Computed values

Formula & Space group & Case & Method & Remark & Result & experiment \\
\hline
Cu$_{5}$Al & P2/m, No. 10 & (001) surface, slab thickness = 19.0 Å & EAM (force field) & - & surface energy σ 1.30 J m⁻² & - \\
AlIn5N6 & P31m & (10-10) surface, 5.3 Å film & HSE06@PBE & - & calculated band gap E$_{g}$ 1.18 eV & - \\
rock-salt SnP & Fm-3m & Bi substituting for Sn, 1 in 16 & DFT (r2SCAN) & - & unit cell dimension a 5.570 Å; average of the 6 shortest interatomic distances from the doping site 2.844 Å; per-atom volume change ΔV/V$_{0}$ 1.031 % & - \\
SnGeBi4Te8 & C2/m & sheet, 1 layer & PBE0@PBE & - & calculated minimum direct energy gap 1.851 eV & - \\
In$_{4}$GaAlSb$_{6}$ & Pm, No. 6 & neutral vacancy on the In sublattice (site 4 of 4), 24-atom cell, μ$_{i}$ = μ$_{i}$(pure element) & PET-OMat-S+D3(BJ) (machine-learned potential) & - & energy of formation 2.13 eV & - \\
beta-Sn3N4 & P63/m & (0001) surface, 6.9 Å film & HSEsol & - & calculated band gap E$_{g}$ 1.16 eV & bulk Sn3N4 (γ, spinel, Fd-3m): band gap = 1.6 eV (direct, approximate) \\
Ni$_{2}$TlS$_{2}$ & I4/mmm, No. 139 & (100) surface, slab thickness = 7.4 Å & DFT (LDA) & - & E$_{vac}$ − E$_{F}$ 4.71 eV & - \\
magnesium silver antimonide (MgAgSb) & F$\bar{4}$3m, No. 216 & Ge incorporated on the Sb sublattice, substitution level 1/8 & DFT-PBEsol & - & electronic density of states near the Fermi level (within about 0.4 eV) 0.159 states/eV per atom & - \\
Zr$_{4}$CN$_{3}$ & Pm$\bar{3}$m, No. 221 & - & rev-vdW-DF2 & doubtful & electronic density of states near the Fermi level (within about 0.4 eV) 0.296 states/eV per atom & - \\
KAgBr2 & P-3m1 & - & DFT (r2SCAN) & - & directionally averaged hole effective mass (harmonic mean) 1.166 m_e & - \\
In3AlO6 & R3 & Pb substituting for In (site 2 of 3), 1 in 12 & DFT-PBE & - & net magnetic moment of the simulation cell (spin only) 0.924 μB; maximum local spin moment 0.200 μB & - \\
TiVGe$_{2}$Si$_{2}$ & F222, No. 22 & (110) surface, slab thickness = 8.4 Å & DFT-PBEsol & doubtful: it includes the strain energy of another functional's geometry & surface energy σ 2.20 J m⁻² & - \\
CoFe & Cmmm, No. 65 & (010) surface, slab thickness = 11.9 Å & DFT-PBEsol & - & electronic density of states near the Fermi level (within about 0.2 eV) 0.970 states/eV per atom; spin polarization P close to the Fermi level -64.93 %; maximum local spin moment 2.779 μB & - \\
Ta$_{3}$Nb$_{3}$Fe$_{7}$ & R3m, No. 160 & - & DFT-PBE & - & magnetic moment 0.67 μ_B/atom & - \\
PtNiSi$_{2}$ & Pmn2$_{1}$, No. 31 & - & DFT-PBEsol & - & unit cell dimension a 3.495 Å; lattice constant b 5.342 Å; lattice constant c 5.762 Å; ρ 9.570 g/cm^3; average nearest-neighbor distance 2.345 Å; min. internuclear distance 2.342 Å & - \\
Ru$_{2}$PtNi & P3m1, No. 156 & - & DFT-PBEsol & - & unit cell dimension a 2.690 Å; lattice constant c 8.404 Å; ρ 14.37 g/cm^3; average nearest-neighbor distance 2.556 Å; min. internuclear distance 2.517 Å & - \\
FePtNi$_{6}$ & P4/mmm, No. 123 & Pd incorporated on the Pt sublattice, substitution level 1/4 & DFT-PBEsol & - & unit cell dimension a 3.549 Å; lattice constant c 7.060 Å; average of the 12 shortest interatomic distances from the doping site 2.544 Å; per-atom volume change ΔV/V$_{0}$ -0.174 % & - \\
cubic sodium bismuthide & - & - & DFT-PBEsol & - & average volume per atom 27.4 Å3/atom & - \\
CoAlO$_{3}$ & R$\bar{3}$, No. 148 & (0001) surface, slab thickness = 8.6 Å & DFT-PBEsol & - & EA 5.56 eV & - \\
Sn$_{2}$GeSeTe$_{2}$ & P3m1, No. 156 & (11$\bar{2}$0) surface, slab thickness = 6.5 Å & DFT-PBE & - & surface energy σ 0.29 J m⁻² & - \\
GeSi$_{5}$N$_{8}$ & Pm, No. 6 & - & DFT (LDA) & - & unit cell dimension a 7.647 Å; lattice constant b 2.928 Å; lattice constant c 7.675 Å & - \\
Hf$_{2}$TiWSi$_{8}$ & C222, No. 21 & - & DFT (LDA) & - & electronic density of states near the Fermi level (within about 0.4 eV) 0.307 states/eV per atom & - \\
GaAlSb2 & R3m & - & DFT-PBE & - & unit cell dimension a 4.403 Å; lattice constant c 21.55 Å; ρ 4.687 g/cm^3; average nearest-neighbor distance 2.694 Å; min. internuclear distance 2.693 Å & - \\
Ga$_{5}$AlAs$_{6}$ & R3, No. 146 & Si incorporated on the As sublattice (site 3 of 4), substitution level 1/12 & DFT-PBE & - & substitution energy 1.46 eV & - \\